Within rev-vdW-DF2, an ordered monolayer of the amine C6H7N (R-NH2 → RNH2*, R = phenyl) on bare TiN(100) (4.48 molecules per nm², 2 per cell) (remark: not checked against measurements) is found to have a grafting energy per molecule from the vapour onto the ungrafted surface (favourable when negative) of -1.02 eV, an area-normalized reaction energy with respect to the uncoated substrate and the vapor (negative values favorable) of -4.6 eV/nm² and a Φ_bare of 3.18 eV.

An ordered monolayer of the carboxylic acid C9H18O2 (R-COOH → RCOO* + ½ H2, R = octyl) on Au(111) (clean surface) (coverage 4.58 molecules nm⁻², 1 per surface cell) was studied in rev-vdW-DF2 (remark: not checked against measurements; without the herringbone reconstruction), where its grafting energy per molecule from the vapour onto the ungrafted surface (favourable when negative) equals -0.34 eV, its area-normalized reaction energy with respect to the uncoated substrate and the vapor (negative values favorable) equals -1.5 eV/nm² and its Φ_bare equals 5.44 eV.

Within rev-vdW-DF2, an ordered monolayer of the phosphonic acid C18H39O3P (R-PO(OH)2 → RPO3* + H2, R = octadecyl) on Cu(111) (clean surface) (coverage 5.21 molecules nm⁻², 2 per surface cell) (remark: not checked against measurements; includes a rearrangement of the surface) is found to have a grafting energy per molecule from the vapour onto the ungrafted surface (favourable when negative) of -1.80 eV and an area-normalized reaction energy with respect to the uncoated substrate and the vapor (negative values favorable) of -9.4 eV/nm².

An ordered monolayer of the thiol C10H5F17S (R-SH → RS* + ½ H2, R = 1H,1H,2H,2H-perfluorodecyl) on W(110) (clean surface) (coverage 3.54 molecules nm⁻², 1 per surface cell) was studied in r²SCAN+rVV10 on rev-vdW-DF2 geometries (remark: not checked against measurements), where its grafting energy per molecule from the vapour onto the ungrafted surface (favourable when negative) equals -3.43 eV and its Φ_bare equals 5.02 eV.

An ordered monolayer of the thiol C6H6S (R-SH → RS* + H*, R = phenyl, H* on a surface anion) on clean TiO2 anatase (101) (coverage 3.45 molecules nm⁻², 2 per surface cell) was studied in rev-vdW-DF2 (remark: not checked against measurements), where its grafting energy per molecule from the vapour onto the ungrafted surface (favourable when negative) equals -0.96 eV and its area-normalized reaction energy with respect to the uncoated substrate and the vapor (negative values favorable) equals -3.3 eV/nm².

An ordered monolayer of the phosphonic acid C12H27O3P (R-PO(OH)2 → RPO3H* + ½ H2, R = dodecyl) on Mo(110) (clean surface) (coverage 4.09 molecules nm⁻², 2 per surface cell) was studied in r²SCAN+rVV10 on rev-vdW-DF2 geometries (remark: not checked against measurements), where its grafting energy per molecule from the vapour onto the ungrafted surface (favourable when negative) equals -3.87 eV and its Φ_bare equals 4.77 eV.

Within rev-vdW-DF2, an ordered monolayer of the sulfonic acid C6H6O3S (R-SO3H → RSO3* + H*, R = phenyl, H* on a surface anion) on bare (-111) surface of the monoclinic polymorph of HfO2 (coverage 4.58 molecules nm⁻², 2 per surface cell) (remark: not checked against measurements) is found to have a grafting energy per molecule from the vapour onto the ungrafted surface (favourable when negative) of -2.55 eV and an area-normalized reaction energy with respect to the uncoated substrate and the vapor (negative values favorable) of -11.7 eV/nm².

An ordered monolayer of the sulfonic acid C4H10O3S (R-SO3H → RSO3* + ½ H2, R = butyl) on Ru(0001) (clean surface) (coverage 3.17 molecules nm⁻², 1 per surface cell) was studied in r²SCAN+rVV10 on rev-vdW-DF2 geometries (remark: not checked against measurements), where its grafting energy per molecule from the vapour onto the ungrafted surface (favourable when negative) equals -2.38 eV and its Φ_bare equals 5.17 eV.

Within rev-vdW-DF2, an ordered monolayer of the silanetriol C8H20O3Si (O-H* + R-Si(OH)3 → O-Si(OH)2R* + H2O, R = octyl) on hydroxylated α-Al2O3(0001) surface with 15.3 bridging OH groups per nm² (coverage 3.41 molecules nm⁻², 2 per surface cell) (remark: not checked against measurements; the silanes aren't cross-linked) is found to have a grafting energy per molecule from the vapour onto the ungrafted surface (favourable when negative) of -0.98 eV and an area-normalized reaction energy with respect to the uncoated substrate and the vapor (negative values favorable) of -3.3 eV/nm².

Within rev-vdW-DF2, an ordered monolayer of the aminosilane C16H21NSi (O-H* + R-SiMe2(NMe2) → O-SiMe2R* + HNMe2, R = biphenyl-4-yl) on hydroxylated (0001) surface of α-quartz SiO2 (geminal silanols, 9.7 OH/nm²) (coverage 3.25 molecules nm⁻², 2 per surface cell) (remark: not checked against measurements) is found to have a grafting energy per molecule from the vapour onto the ungrafted surface (favourable when negative) of -0.44 eV and an area-normalized reaction energy with respect to the uncoated substrate and the vapor (negative values favorable) of -1.4 eV/nm².

An ordered monolayer of the thiol C12H23F3S (R-SH → RS* + H*, R = 12,12,12-trifluorododecyl, H* on a surface anion) on bare (001) surface of the monoclinic polymorph of WO3 (coverage 3.69 molecules nm⁻², 2 per surface cell) was studied in r²SCAN+rVV10 on rev-vdW-DF2 geometries (remark: not checked against measurements; protons moved, so the layer isn't quite the equation's product), where its grafting energy per molecule from the vapour onto the ungrafted surface (favourable when negative) equals -1.92 eV.

An ordered monolayer of the thiol C18H38S (R-SH → RS* + H*, R = octadecyl, H* on a surface anion) on bare rutile SnO2(110) (2.33 molecules per nm², 1 per cell) was studied in rev-vdW-DF2 (remark: not checked against measurements; sensitive to the slab's thickness), where its grafting energy per molecule from the vapour onto the ungrafted surface (favourable when negative) equals -3.39 eV and its area-normalized reaction energy with respect to the uncoated substrate and the vapor (negative values favorable) equals -7.9 eV/nm².

An ordered monolayer of the alkene C14H28 (Si-H* + R-CH=CH2 → Si-CH2CH2R*, R = dodecyl) on Si(111), with one H on each top Si atom (5.21 molecules per nm², 2 per cell) was studied in BEEF-vdW on rev-vdW-DF2 geometries (remark: not checked against measurements), where its grafting energy per molecule from the vapour onto the ungrafted surface (favourable when negative) equals -0.62 eV.